DFT results

[RPBE] Sc diffusion along the (10-12)[1-210] symmetric tilt grain boundary in hcp Ru (remark: the same calculation in r2SCAN missed its lab check): migration barrier of the pair of substitutional Sc and a vacancy on Ru sites (along [1-210]) = 2.25 eV, migration barrier of the pair of substitutional Sc and a vacancy on Ru sites (along [10-1-1]) = 3.04 eV